{"compound": "slab model of the antipolar orthorhombic Pbca Hf₀.₅Zr₀.₅O₂ (210) surface (free-standing, 7 cation layers)", "system": "hkl relative to a 10.0 Å × 5.2 Å × 5.1 Å cell, alternating Hf and Zr cation planes, unpassivated", "method": "one-shot HSE06 on r²SCAN+rVV10 orbitals and geometries", "remark": "not checked against measurements", "surface energy (mean of both faces) [J/m2]": 1.6, "energy measured from that of the bulk P21/c monoclinic structure [meV per cation]": 594.9, "energy of the uncleaved crystal above the bulk monoclinic phase (space group P21/c) [meV per cation]": 55.1}